First-principles data

ωB97X-D3(BJ) run on gaseous HfF(NMe2)3, name: tris(dimethylamido)fluorohafnium finished: Hirshfeld partial charge on hafnium = 0.73 e, Hirshfeld partial charge on fluorine = -0.32 e, q_Hirshfeld per NMe2 ligand = -0.14 e
ωB97X-D3(BJ) run on gaseous HfF(NMe2)2, name: bis(dimethylamido)fluorohafnium finished: Hirshfeld partial charge on hafnium = 0.59 e, Hirshfeld partial charge on fluorine = -0.31 e, q_Hirshfeld per NMe2 ligand = -0.14 e, Hf Hirshfeld spin population = 0.94, F Hirshfeld spin population = 0.01, Hirshfeld spin population ρ_s of each NMe₂ ligand = 0.02
ωB97X-D3(BJ) run on gaseous Hf(SiMe3)(OMe)3⁻, doublet, anion of: trimethoxo(trimethylsilyl)hafnium (remark: the ion is at best metastable) finished: Hirshfeld partial charge on hafnium = 0.48 e, Hirshfeld charge on the trimethylsilyl ligand = -0.50 e, minimum Hirshfeld fragment charge q(OMe) of one methoxo ligand = -0.37 e, most positive Hirshfeld fragment charge of a methoxo (OCH₃) ligand = -0.31 e, Hf Hirshfeld spin population = 0.71, Hirshfeld spin population on the trimethylsilyl ligand = 0.17
ωB97X-D3(BJ) run on gaseous Hf(NH2)(NMe2)3⁻, doublet, anion of: amidotris(dimethylamido)hafnium (remark: the ion is at best metastable) finished: Hirshfeld partial charge on hafnium = 0.47 e, sum of Hirshfeld atomic charges in the amido ligand = -0.27 e, Hirshfeld charge of the most electron-rich dimethylamido ligand = -0.43 e, highest net Hirshfeld charge of any dimethylamide ligand = -0.33 e, Hf Hirshfeld spin population = 0.69, Hirshfeld spin density on the amido ligand = 0.03
ωB97X-D3(BJ) run on gaseous Hf(CH2SiMe3)Cl3, name: trichloro(trimethylsilylmethyl)hafnium finished: Hirshfeld partial charge on hafnium = 0.67 e, Hirshfeld charge on the trimethylsilylmethyl ligand = -0.12 e, Hirshfeld charge per Cl atom = -0.18 e
ωB97X-D3(BJ) run on gaseous HfO2, name: hafnium dioxide finished: Hirshfeld partial charge on hafnium = 1.07 e, Hirshfeld charge per O atom = -0.54 e
ωB97X-D3(BJ) run on gaseous Hf(NMe2)2(OH)2, name: bis(dimethylamido)dihydroxohafnium finished: Hirshfeld partial charge on hafnium = 0.80 e, q_Hirshfeld per NMe2 ligand = -0.17 e, charge on each hydroxyl ligand (Hirshfeld) = -0.23 e
ωB97X-D3(BJ) run on gaseous HfH2F2⁻, doublet, anion of: difluorodihydridohafnium finished: Hirshfeld partial charge on hafnium = 0.22 e, Hirshfeld charge per H atom = -0.26 e, Hirshfeld charge per F atom = -0.35 e, Hf Hirshfeld spin population = 0.91, spin population (Hirshfeld) of each hydrogen atom = 0.03, spin population (Hirshfeld) of each fluorine atom = 0.02
ωB97X-D3(BJ) run on gaseous HfCl3(OSiMe3), name: trichloro(trimethylsiloxo)hafnium finished: Hirshfeld partial charge on hafnium = 0.72 e, Hirshfeld charge per Cl atom = -0.20 e, Hirshfeld charge on the trimethylsiloxo ligand = -0.13 e
ωB97X-D3(BJ) run on gaseous HfCl2(OH)⁺, singlet, cation of: dichloro(hydroxo)hafnium finished: Hirshfeld partial charge on hafnium = 1.17 e, Hirshfeld charge per Cl atom = -0.06 e, hydroxo ligand Hirshfeld charge q(OH) = -0.06 e
ωB97X-D3(BJ) run on gaseous Hf(MeCp)(NMe2)2, name: bis(dimethylamido)(methylcyclopentadienyl)hafnium finished: Hirshfeld partial charge on hafnium = 0.47 e, net charge on the methylcyclopentadienyl ligand from Hirshfeld population analysis = -0.09 e, Hirshfeld charge of the most electron-rich dimethylamido ligand = -0.20 e, highest net Hirshfeld charge of any dimethylamide ligand = -0.18 e, Hf Hirshfeld spin population = 0.81, Hirshfeld spin on the C₅H₄Me ligand = 0.14
ωB97X-D3(BJ) run on gaseous HfMeF3⁻, doublet, anion of: trifluoro(methyl)hafnium finished: Hirshfeld partial charge on hafnium = 0.41 e, Hirshfeld charge of the methyl ligand = -0.34 e, minimum Hirshfeld charge on a single F atom = -0.36 e, most positive stockholder (Hirshfeld) charge of any F atom = -0.35 e, Hf Hirshfeld spin population = 0.88, integrated Hirshfeld spin density on the methyl group = 0.05
ωB97X-D3(BJ) run on gaseous Hf(NCO)4⁻, doublet, anion of: tetrakis(isocyanato)hafnium finished: Hirshfeld partial charge on hafnium = 0.72 e, Hirshfeld charge on each isocyanato ligand = -0.43 e, Hf Hirshfeld spin population = 0.81, Hirshfeld spin population on each isocyanato ligand = 0.05
ωB97X-D3(BJ) run on gaseous HfMe(OMe)⁻, doublet, anion of: methoxo(methyl)hafnium finished: Hirshfeld partial charge on hafnium = -0.19 e, Hirshfeld charge of the methyl ligand = -0.44 e, Hirshfeld charge on the methoxy ligand = -0.38 e, Hf Hirshfeld spin population = 0.98, integrated Hirshfeld spin density on the methyl group = 0.02, Hirshfeld spin population on the methoxy ligand = 0.00
ωB97X-D3(BJ) run on gaseous HfCl3(NH3)⁺, singlet, cation of: amminetrichlorohafnium finished: Hirshfeld partial charge on hafnium = 0.81 e, Hirshfeld charge per Cl atom = -0.09 e, Hirshfeld fragment charge of the coordinated ammonia molecule = 0.44 e
ωB97X-D3(BJ) run on gaseous HfCl3(NHMe), name: trichloro(methylamido)hafnium finished: Hirshfeld partial charge on hafnium = 0.68 e, Hirshfeld charge per Cl atom = -0.19 e, Hirshfeld charge on the methylamido ligand = -0.08 e